Simulation summary

Compound, Space group, Case, Functional, Magnetization M [Bohr magnetons per atom]
Gd₃Ru₂IrGa₈, Immm, -, PBE+U, 1.54
SrCoMn2O6, C2/m, -, r2SCAN, 0.70
FeCo₂Pt, Cm, uniaxially strained by +1.5% along [001], PBE, 1.61
InFeO₃, Pm-3m, -, PBE+U, 0.88